First-principles data

Formula & Space group & System & Theory & Remark & Result \\
\hline
Mo & Im-3m & ordered alloy with Pd on 1 of 16 Mo sites, neutral Mo15Pd cell of symmetry Pm-3m, in tension along [100], other stresses relaxed & GGA-PBEsol & - & σ$_{true}$ at 1% tensile strain 3.15 GPa; σ$_{true}$ at 2.5% tensile strain 7.49 GPa; σ$_{true}$ at 5% tensile strain 13.8 GPa; σ$_{true}$ at 7.5% tensile strain 18.6 GPa; σ$_{true}$ at 10% tensile strain 21.5 GPa; σ$_{true}$ at 11.2% tensile strain 22.0 GPa \\
BeO & P63mc & wurtzite structure, in tension along [0001], other stresses relaxed & r²SCAN & - & σ$_{true}$ at 11.2% tensile strain 30.4 GPa; σ$_{true}$ at 12.5% tensile strain 25.6 GPa \\
Cu & Fm$\bar{3}$m, #225 & ordered alloy with Mg substituting for 1 of 16 Cu atoms, neutral Cu$_{15}$Mg cell of space group Im-3m, uniaxial tension along [110], other stress components relaxed & RPBE & - & σ$_{true}$ at 10% tensile strain 3.27 GPa \\
Ge & Fd$\bar{3}$m, #227 & ordered alloy with S substituting for 1 of 16 Ge atoms, Ge$_{15}$S (R3m), uncharged cell, stretched in the [111] direction with all other strains free to relax & r²SCAN & - & σ$_{true}$ at 1% tensile strain 0.98 GPa; σ$_{true}$ at 2.5% tensile strain 2.17 GPa; σ$_{true}$ at 5% tensile strain 4.14 GPa; σ$_{true}$ at 7.5% tensile strain 6.02 GPa; σ$_{true}$ at 10% tensile strain 7.66 GPa; σ$_{true}$ at 12.5% tensile strain 9.02 GPa \\
W & Im$\bar{3}$m, #229 & ordered alloy with V substituting for 1 of 16 W atoms, neutral W$_{15}$V supercell, space group Pm-3m, uniaxial tension along [100], transverse stresses relaxed & GGA-PBEsol & - & σ$_{true}$ at 1% tensile strain 4.15 GPa; σ$_{true}$ at 2.5% tensile strain 9.96 GPa; σ$_{true}$ at 5% tensile strain 18.2 GPa; σ$_{true}$ at 7.5% tensile strain 24.5 GPa; σ$_{true}$ at 10% tensile strain 28.4 GPa; σ$_{true}$ at 12.5% tensile strain 29.9 GPa \\
Ru & P6$_{3}$/mmc, #194 & ordered alloy with Y substituting for 1 of 16 Ru atoms, Ru$_{15}$Y (P$\bar{6}$m2), uncharged cell, stretched in the [0001] direction with all other strains free to relax & r²SCAN & run without spin, though a magnetic state lies lower at the highest stress & σ$_{true}$ at 15% tensile strain 28.4 GPa; σ$_{true}$ at 17.5% tensile strain 28.4 GPa; σ$_{true}$ at 20% tensile strain 27.6 GPa \\
RuSi & Pm-3m & in tension along [221], other stresses relaxed & r²SCAN & - & σ$_{true}$ at 1% tensile strain 2.17 GPa; σ$_{true}$ at 2.5% tensile strain 5.60 GPa; σ$_{true}$ at 5% tensile strain 10.8 GPa \\
Ni1 Si2 & Fm$\bar{3}$m, #225 & fluorite structure, uniaxial tension along [100], all other stress components relaxed & r²SCAN & - & σ$_{true}$ at 15% tensile strain 14.0 GPa; σ$_{true}$ at 17.5% tensile strain 15.9 GPa; σ$_{true}$ at 20% tensile strain 17.8 GPa; σ$_{true}$ at 22.5% tensile strain 19.6 GPa; σ$_{true}$ at 25% tensile strain 20.9 GPa; σ$_{true}$ at 27.5% tensile strain 22.1 GPa \\
Al1 As1 & F$\bar{4}$3m, #216 & [100] tensile test under a steady hydrostatic tensile preload of 2 GPa, otherwise free to deform, stress and strain zeroed after preloading & r²SCAN & - & σ$_{true}$ at 30% tensile strain 23.5 GPa; σ$_{true}$ at 32.5% tensile strain 23.8 GPa; σ$_{true}$ at 35% tensile strain 24.0 GPa; σ$_{true}$ at 37.5% tensile strain 23.8 GPa; σ$_{true}$ at 40% tensile strain 23.1 GPa \\
Hf1 Si2 & Cmcm, #63 & C49 phase (c < a < b setting), uniaxial tension along [001], lateral stresses relaxed & GGA-PBEsol & past the first instability in r2SCAN & σ$_{true}$ at 12.5% tensile strain 19.0 GPa; σ$_{true}$ at 15% tensile strain 21.7 GPa; σ$_{true}$ at 17.5% tensile strain 23.9 GPa; σ$_{true}$ at 20% tensile strain 25.1 GPa; σ$_{true}$ at 21.2% tensile strain 25.2 GPa; σ$_{true}$ at 21.9% tensile strain 25.0 GPa \\
Al3 Ta1 & I4/mmm, #139 & D0_22, constant P = 8 GPa, tension ∥ [001], other stress components relaxed, stress and strain relative to the hydrostatically compressed cell & GGA-PBEsol & - & σ$_{true}$ at 15% tensile strain 33.5 GPa \\
S2 Zr1 & P$\bar{3}$m1, #164 & 1T, tensile strain along [0001] with all other stresses allowed to relax & rev-vdW-DF2 & - & σ$_{true}$ at 11.1% tensile strain 1.63 GPa; σ$_{true}$ at 12.5% tensile strain 1.61 GPa; σ$_{true}$ at 15% tensile strain 1.56 GPa \\